* SnGeSi4N8 [Pm, monoclinic], -3% biaxial strain in the (001) plane, other dimensions held: PET-OMat-S (machine-learned potential) strain energy per atom 26.54 meV per atom, mean in-plane stress σ∥ (positive = tensile) -12.70 GPa
* V2Ag2O3Se3 [R3, rhombohedral], at 4 GPa: DFT (PBE) calculated band-gap energy 0.00 eV
* Ge2SnSiO8 [P1, triclinic]: HSE06@PBE calculated direct gap Eg,dir 5.233 eV
* BSnN2Cl [I-4m2, tetragonal]: vdW-DF-cx calculated direct gap Eg,dir 0.945 eV
* AlCoIr2 [P3m1, trigonal]: DFT (PBEsol) calculated band-gap energy 0.00 eV
* IrTiSi2 [P21/m, monoclinic], +1% biaxial strain in the (001) plane: DFT (r2SCAN) longest Ir–neighbour distance in the first coordination sphere 2.604 angstrom, relative change in the (001) interplanar spacing -1.109 %
* NbTa2N3 [P-6, hexagonal], -1% biaxial strain in the (10-10) plane: DFT (PBEsol) average volume per atom 11.1 Å^3/atom
* CuS (copper(II) sulfide) [P42/mmc, tetragonal]: r2SCAN+D4 calculated band-gap energy 0.00 eV
* Na7Pt4Sb [R3, rhombohedral]: DFT-LDA DOS within ~0.4 eV of EF 0.323 states/eV per atom
* Sn2SrPbO6 [P4/mmm, tetragonal]: DFT (PBE) average volume per atom 13.9 Å^3/atom
* MgSn5O6 [Cm], at 10 GPa: MACE-MPA-0+D3(BJ) (machine-learned potential) average volume per atom 15.0 Å^3/atom
* Zr2O3S [Pmm2, orthorhombic]: HSE06@PBE calculated band-gap energy 3.31 eV
* TiS [P-6m2]: DFT (r2SCAN) (remark: doubtful) DOS within ~0.2 eV of EF 0.162 states/eV per atom
* Mo2Ba3O7 [I4/mmm, tetragonal]: DFT (PBE) (remark: doubtful: it includes the strain energy of another functional's geometry) heat of formation -2.40 eV/atom
* ordered Si0.5Ge0.5 [R-3m, rhombohedral], on the lattice of SiSn: DFT (r2SCAN) calculated band-gap energy 0.00 eV [observed: Si0.5Ge0.5 (alloy, amorphous): optical gap = 1.43 eV (film, hydrogenated a-Si,Ge:H, about 50 at.% Ge, magnetron sputtered, Tauc plot)]
* ZnCdMg2Se4 [Pm, monoclinic]: DFT (PBEsol) frequency of the lowest Γ-point optical mode (negative values denote imaginary frequencies) 41.43 cm^-1, mean electronic dielectric constant ε∞ 6.162
* InCoAu [P63/mmc, hexagonal]: MACE-MPA-0 (machine-learned potential) average volume per atom 16.4 Å^3/atom
* Al3Ga2In3N8 [P3m1, trigonal]: DFT (r2SCAN) average volume per atom 12.6 Å^3/atom
* Al2Ga2InSb5 [Cm, monoclinic], +2.4% biaxial strain in the (010) plane, other dimensions held: DFT (PBE) mean nearest-neighbour distance 2.751 angstrom, min. Ga–1NN distance 2.735 angstrom, longest Ga–neighbour distance in the first coordination sphere 2.769 angstrom
* AlInAsP [R3m, rhombohedral]: PBE0 calculated band-gap energy 2.20 eV
* PtIrMoW [Pmm2, orthorhombic], -2% uniaxial strain along [001]: DFT (r2SCAN) DOS within ~0.2 eV of EF 0.475 states/eV per atom, ⟨vF⟩ 5.637 10⁵ m/s, uniaxial stress σ (positive in tension) -10.72 GPa
* TiSiC2 [P63mc, hexagonal], on the lattice of HfSiC2: DFT (PBEsol) (remark: without LO-TO splitting) highest phonon wavenumber at q = 0 (without LO–TO splitting) 683 cm^-1
* ZrTa5C3Si3 [Cm, monoclinic]: DFT (PBE) (remark: doubtful: it includes the strain energy of another functional's geometry) heat of formation -0.46 eV/atom
* B2NP [P3m1]: DFT-LDA (remark: without LO-TO splitting) highest phonon wavenumber at q = 0 (without LO–TO splitting) 1009 cm^-1